Formula	Case	Method	Remark	Result
a-InGaZnO₄ functionalized with OH at 6.9 groups/nm²	surface O atom (bonded to H and Ga, and to Zr of the adsorbate; donating an H bond to O; 0.5 Å below the adsorbate-free surface's top heavy atom) beside reacted ZrCp(NMe2)3 (turned into C11H24N3Zr (with H from the slab, on Ga and O)), surface concentration Γ = 0.86 nm⁻²	r2SCAN+rVV10	one small patch, and a learned potential made the glass; the surface is metastable, as it has a lower form; other products may be lower	bond length O-H 0.97 Å; bond length O-Ga 2.03 Å; bond length O-Zr (to the adsorbate) 2.12 Å; hydrogen-bond length from H to its acceptor (donated to O) 1.98 Å
α-cristobalite SiO₂(101) surface with 4.9 single silanol groups per nm²	O atom (in C3H11HfO6Ti; bonded to H and Hf; one of 2 alike) of the adsorbed product of the step Hf-O-H* + Ti(OMe)4 → Hf-O-Ti(OMe)3* + MeOH (earlier: HfCl4 binds at O-H and loses Cl as HCl, then H2O replaces the grafted group's Cl with OH, releasing HCl (three times)), surface concentration Γ = 0.61 nm⁻²	r2SCAN+rVV10	the product may have lower forms	bond length O-H 0.96 Å; bond length O-Hf 1.93 Å; height above the adsorbate-free surface's top heavy atom 2.6 Å
hydroxyl-covered (0001) face of alpha-Al₂O₃ bearing 15.3 bridged OH groups per square nanometre	O atom (in a molecule with no bond to the surface; bonded to H and C; donating an H bond to O) of intact adsorbed HCOOH, surface concentration Γ = 0.73 nm⁻²	r2SCAN+rVV10	-	bond length O-H 1.06 Å; bond length O-C 1.30 Å; hydrogen-bond length from H to its acceptor (donated to O) 1.43 Å; height above the adsorbate-free surface's top heavy atom 2.4 Å
clean m-HfO₂(001)	surface O atom (bonded to H and Hf; 0.5 Å above the adsorbate-free surface's top heavy atom) beside reacted EtOH (split into C2H5O (on Hf) and H (on O)), surface concentration Γ = 0.95 nm⁻²	r2SCAN+rVV10	the surface is metastable, as it has a lower form; other products may be lower	bond length O-H 0.96 Å; bond length O-Hf 1.95 Å